{"compound": "clean Mo(110) surface versus an a-SiO2 surface with 4.1 OH groups per nm²", "system": "initial uptake of MoOCl4 after the inhibitor pyridine (100 Pa; a layer with a one-molecule gap in each cell wherever it stays), precursor at 10 Pa", "method": "transition-state theory on rev-vdW-DF2//r²SCAN+rVV10 (no better than guessing on published processes)", "remark": "this method missed its lab check on sticking probabilities; first steps on ideal surfaces, not a film's selectivity; one patch of a glass that a learned potential made; the slab has a lower form; this approach missed its lab check on selectivity; uptake on Mo(110) is rough", "log10 of the relative uptake rate on Mo(110) versus SiO2 at 250 °C": 2.3, "log10 of the relative uptake rate on Mo(110) versus SiO2 at 400 °C": 2.9, "log10 of the relative uptake rate on Mo(110) versus SiO2 at 550 °C": 3.2}